Computed values

crystal	case	functional	remark	result
amorphous In-Ga-Zn oxide (In:Ga:Zn = 1:2:1)	O atom (bonded to 2 Ga and 1 Zn; 2.75 Å from the defect) at an O vacancy (charge 0; the missing O was bonded to 1 In, 2 Ga and 1 Zn; nearest metals Ga at 1.6 Å, In at 1.7 Å, Ga at 2.5 Å, Zn at 2.6 Å and In at 3.8 Å)	LAK on r²SCAN geometries	such values missed their lab check; a learned potential made the glass	oxygen-17 quadrupolar coupling C_Q 4.77 MHz
one Mo atom on free-standing graphene with a divacancy whose 4 rim atoms are replaced by N	-	rev-vdW-DF2 on r²SCAN+rVV10 geometries	not checked against measurements; leaving the opening costs more	barrier to cross the sheet from its landing position 0.49 eV
methylated amorphous SiO2 with 2.8 Si-CH3/nm² and 1.4 OH/nm² (model of SiOCH)	reaction O-H* + MoOCl4 → O-MoCl4(OH)*, 1.45 nm² periodic slab model	r²SCAN+rVV10	not checked against measurements; one patch of a glass that a learned potential made; the slab may have a lower form	reaction energy with the products still adsorbed, referenced to the separated reactants 0.00 eV
gas-phase reaction SbH2(vinyl) → SbH + C2H4	-	CCSD(T)//PBE0-D3(BJ)	not checked against measurements; the products need a change of spin	ΔH‡ (298 K), one step 139.2 kJ mol⁻¹
structurally amorphous Co35Al65	melt-and-quench method	PBEsol	a learned potential made the glass	mass density (ρ_m) 4.78 g/cm3
Hf_Ta in Ta(110) (site depth 4.6 Å)	-	rev-vdW-DF2	this method missed its lab check on pure metals	substitution energy of Hf for Ta relative to bulk Hf and bulk Ta 0.38 eV
Al(CH3)2Cl/Ag(111) (clean surface)	associative (non-dissociative) adsorption at 0.87 nm⁻²	r²SCAN+rVV10	-	surface preparation energy (distortion to the adsorption geometry) 0.01 eV; E(adsorbate in adsorbed geometry) − E(relaxed free adsorbate) 0.49 eV; interaction energy (E_int) of the distorted fragments, adsorbate and surface -1.54 eV; E_c^nl contribution to E_ads -0.46 eV
Cl on O's site in amorphous In-Ga-Zn oxide (In:Ga:Zn = 4:2:3)	-	DD-PBE0	a learned potential made the glass; not checked against measurements	intersite standard deviation of the energy change on filling the oxygen vacancy (per ½Cl2 consumed, vacant site charge 0, filled site charge +1, ε_F at the CBM) 0.20 eV; intersite standard deviation of the energy change on filling the oxygen vacancy (per ½Cl2 consumed, vacant site charge +2, filled site charge +1, ε_F at the CBM) 0.40 eV